Computed values

DFT-r2SCAN predicts that V_Zr in zircon (ZrSiO4) (net magnetization 0 μB (q = -2), 1 μB (q = -3)) (remark: a lower electronic state was found; one charge is never the lowest (negative U); one vibration describes it poorly; such values missed their lab check) has a Huang Rhys factor (charge -2, from the geometry of charge -3) of 11, an effective phonon energy (charge -2, along the -2/-3 configuration coordinate) of 89 meV, a Huang Rhys factor (charge -3, from the geometry of charge -2) of 100 and an effective phonon energy (charge -3, along the -2/-3 configuration coordinate) of 41 meV.

rev-vdW-DF2 gives atomic O adsorbed on Al/Co-terminated CoAl(110) precovered with 6.6 O per nm² (0.91 nm² cell) a net Bader charge on the adsorbate of -1.46 e, a work function change on adsorption of 0.16 eV and a highest harmonic wavenumber of the adsorbate of 547 cm-1.

PBEsol on rescaled r2SCAN geometries gives the Cu-F pair (Cu on Ru's site and F off-centre on a vacant Ru site) in Ru [P63/mmc] (96-site supercell, 3.57 Å apart, on lattice sites 4.27 Å apart, sharing 3 host neighbours, F beside 3 Ru) (remark: the same calculation in r2SCAN missed its lab check on indium's pairs in Cu and Ag; may include binding to the vacancy beside F) a binding energy (positive if they attract) of 0.028 eV.

r2SCAN + T-matrix and Boltzmann transport gives Bi on Mg's site in MgO [Fm-3m] (charge +3, no free-carrier scattering, 1e20 defects/cm³) (remark: this method missed its lab check on dopants that give free carriers) a mean phonon-defect scattering rate from the mass change alone (2 THz) of 15 ns⁻¹, a mean phonon-defect scattering rate from the mass change alone (3 THz) of 700 ns⁻¹, a mean phonon-defect scattering rate from the mass change alone (4 THz) of 150 ns⁻¹, a mean phonon-defect scattering rate from the mass change alone (6 THz) of 44 ns⁻¹, a mean phonon-defect scattering rate from the mass change alone (8 THz) of 27 ns⁻¹ and a mean phonon-defect scattering rate from the mass change alone (12 THz) of 22 ns⁻¹.

HISS + one-dimensional multiphonon theory with HSE06 coupling predicts that Fe on Ti's site in rutile TiO2 [P42/mnm] (net spin 5 μB at charge -1 and 4 μB at charge -2) (remark: depends on the cell's size; from an extrapolated curve; such values missed their lab check badly, and real capture can be far faster) has a direct multiphonon capture cross-section at 300 K (electron capture at charge -1) of 1e-15 cm².

r2SCAN+rVV10 gives P_i in orthorhombic GeAsSe [Pnna] (remark: the spin is unsure; a lower state may be missing; the guest may have taken a host atom's site) a unpaired electrons (charge +1) of 0.0.

HISS gives In on C's site in C [Fd-3m] (net spin 1 μB at charge 0 and 0 μB at charge -1) a mass-weighted displacement ΔQ between the charge states (0/-1) of 0.48 amu^½ Å and a largest displacement of an atom between the charge states (0/-1) of 0.04 Å.

DFT-PBEsol predicts that the band of the skeletal bend at Hf bonded to six O (mixed with the In-O stretch of O bonded to two Hf and In; symmetric Hf-O stretch of O bonded to two Hf and In; one mode per cell) at the reacting site after the step O-H* + InMe3 → O-InMe2* + CH4 on HfO2(-111) (monoclinic, hydroxylated, terminal OH 2.3/nm², bridging OH 2.3/nm²) (in-plane cell area of 1.3 nm²) (remark: not checked against measurements; another conformer than in r2SCAN+rVV10; noisy force constants; the product may have lower forms) has an infrared intensity (per cell, field normal to the surface) of 98 km/mol.